DFT results

Q: What does r²SCAN give for the luzonite-type In0.25Ga0.75N (221) surface (remark: may be polar)?
A: The surface energy is 2.29 J m⁻².

Q: What does r²SCAN give for Sc5In2O2 (Imma)?
A: The calculated density is 4.70 g/cm³, the E_hull (compound itself excluded from the hull) is 60 meV atom⁻¹, the cohesive energy of the solid is 5.09 eV/atom and the density of states at the Fermi level is 0.56 per eV per atom.

Task: estimate the r2SCAN+DMFT at 600 K, paramagnetic, with an assumed rate for phonons result for RuAs2O6 (P42/mnm) (remark: with mostly assumed scattering).
Answer: dc resistivity ρ at T = 600 K (DMFT) 92 μΩ cm

Task: estimate the r²SCAN result for ScVO3 (Ibca).
Answer: modulus of rigidity (G) 86 GPa and modulus of elasticity 226 GPa

Task: estimate the the Boltzmann equation for a metal (r2SCAN, scaled by Ziman's formula, with PBEsol's spin-orbit correction) result for Y3As2Te (Immm) (spin-orbit: if heavy).
Answer: phonon-limited electrical resistivity at 77 K from the Ziman formula 3.15 μΩ cm

Task: estimate the r²SCAN result for Pt3Cd2 (R32).
Answer: majority-minus-minority spin polarisation of the current 0.00 %, lowest Drude plasma frequency in any crystal direction 3.54 eV, maximum directional plasma frequency ω_p,max 3.72 eV, resistivity–MFP product 16.1 10⁻¹⁶ Ω m², product of bulk resistivity and mean free path along the most favourable axis 13.4 10⁻¹⁶ Ω m² and product of bulk resistivity and mean free path along the least favourable axis 18.0 10⁻¹⁶ Ω m²

Task: estimate the HSE06 result for Sr4ZrO6 (R-3c).
Answer: BTE-calculated κ_latt in the direction of easiest heat flow at 300 K (DFT-HSE06) 3.61 W m-1 K-1

Task: estimate the HSE06 result for La4Te7 (P-42m).
Answer: calculated band-gap energy 0.00 eV

Q: What does r²SCAN give for MgHf2 (I4/mmm)?
A: The calculated band-gap energy is 0.00 eV.

Task: estimate the r2SCAN+U with the gap of HSE06, with independent particles result for SrAg2MnV2O8 (C2/c).
Answer: thin-film extinction coefficient (k) at λ = 193 nm 0.93 and n_film(193 nm) 2.26

Task: estimate the r²SCAN result for chalcopyrite CuGaTe2.
Answer: calculated density 5.91 g/cm³, E_hull (compound itself excluded from the hull) -36 meV atom⁻¹ and cohesive energy of the solid 3.16 eV/atom
When it is measured, the density is 5.99 g/cm³ (chalcopyrite) and the cohesive energy is 3.239 eV per atom (heat of atomization).

Task: estimate the HSEsol result for Ag2CdSiTe3S (Cm).
Answer: calculated minimum vertical gap between the valence and conduction bands 1.20 eV, calculated E_g (with SOC) 1.09 eV, calculated density 5.73 g/cm³ and E_hull (compound itself excluded from the hull) 57 meV atom⁻¹